Within r2SCAN+rVV10 on rescaled rev-vdW-DF2 geometries, Pt_Ti in Ti(0001) (site depth 2.2 Å) (remark: the same calculation in rev-vdW-DF2 missed its lab check on pure metals; magnetic, but relaxed without spin) is found to have a substitution energy (Pt taken from solid Pt, Ti returned to solid Ti) of -1.67 eV and a segregation energy (from the like site 4.5 Å deep, negative if this site is favored) of 0.24 eV.
Within B2GP-PLYP-D3(BJ)//ωB97X-D3(BJ), I⁻ production by DEA to gas-phase WI5 with WI4 as the neutral fragment (remark: not checked against measurements) is found to have a thermochemical threshold energy at 0 K of -1.31 eV.
Ta substituting for Co at the Σ11 (113)[1-10] symmetric tilt grain boundary in fluorite CoSi2 (1.07 solute atoms per nm²) was studied in r2SCAN meta-GGA, where its shortest Ta-Si distance equals 2.53 Å, its shortest Ta-Co distance equals 2.70 Å and its expansion normal to the boundary, relative to the clean one equals 0.10 Å.
Within ωB97M-V//r2SCAN+rVV10, the reaction N-H* + HfCp2Me2 → N-Hf(C5H5)2Me* + CH4 (HfCp2Me2 = bis(cyclopentadienyl)dimethylhafnium) at a full inhibitor layer of acetic acid (bound by AcOH + NH2* → C2H3O2* + NH3; 4.3 per nm²), less one molecule per cell, on amorphous Si3N4 surface with 4.3 NH2 nm⁻² and 4.3 NH nm⁻² (cell footprint 1.16 nm²) (remark: not checked against measurements; its edge-sharing tetrahedra may be unusually reactive; one patch of a glass that a learned potential made; the slab has a lower form) is found to have a transition-state energy (relative to the separated reactants) of 0.57 eV, an activation barrier (from the adsorbed state) of 1.62 eV, a shift of the transition-state energy by the inhibitor (inhibited less uninhibited surface, each at its best site) of 0.43 eV, a reaction energy (from the separated reactants to the adsorbed products) of -1.67 eV and a reaction energy (from the separated reactants to the separated products) of -1.49 eV.
An N atom (in C6H18HfN3; bonded to 2 C and Hf) of the adsorbed product of the step Hf(NMe2)4 → Hf(NMe2)3* + NMe2* on clean (100) surface of TiN (coverage 0.86 × 10¹⁴ cm⁻²) was studied in r2SCAN on r2SCAN+rVV10 geometries (remark: the program warned about the relaxation's electronic state; the product may have lower forms; the hole is probably overscreened in this small cell), where its Bader charge of N (with the core hole, counting its charge) equals -1.20 e and its adsorbate's gain of Bader electrons with the core hole (which overstates the charge transfer) equals 0.71.
Si(OEt)4 adsorbed on bare α-Al2O3(0001) (coverage 0.73 per nm², intact) was studied in r2SCAN+rVV10, where its deformation energy of the surface equals 0.48 eV, its deformation energy of the adsorbate equals 0.30 eV, its interaction energy of the deformed adsorbate and surface equals -3.27 eV and its nonlocal dispersion term of the adsorption energy equals -0.73 eV.
Within DD-r2SCAN, a substitutional Cu impurity at the Mg site in periclase (magnesia) (energetically preferred configuration in each charge state) (remark: the supercell may bias an open shell's anisotropy; not checked against measurements) is found to have an isotropic principal value of the elastic dipole (positive if it expands the crystal) (charge +1, Fermi level at the valence band top) of -2.0 eV.
Within rev-vdW-DF2//r2SCAN+rVV10, the ligand transfer O* + COF2 → O-COF* + F*, which hands F to a top Hf atom (originally bonded to 6 O) on clean m-HfO2(-111) (simulation cell with a 1.31 nm² cross-section parallel to the surface) (remark: not checked against measurements) is found to have an adsorption energy before reaction (negative if bound) of -0.64 eV and a reaction energy (from the separated reactants to the product) of -2.72 eV.